Computed values

Formula, Symmetry, Functional, Eg^PBE0 [eV]
monoclinic HfTi2GeO8, C2, PBE0, 5.23